HSE06 on r2SCAN geometries predicts that Si-doped GaSb (F-43m, 6.25% of Ga sites substituted, 1.1×10²¹ cm⁻³) (neutral dopants in a periodic supercell, lattice constants fixed at the undoped r2SCAN+rVV10 values, without SOC) (remark: not checked against measurements) has a L-valley energy relative to the conduction band minimum in the undoped host of 0.178 eV, a doping shift ΔEL − ΔEc of the CB valley at L relative to the band edge of 0.065 eV, a CBM-referenced energy of the pristine host's conduction valley at 0.81 of the Γ→X path of 0.527 eV and a change from undoped to doped in the band-edge-referenced energy of the conduction valley 0.81 of the way from the zone centre to X of 0.071 eV.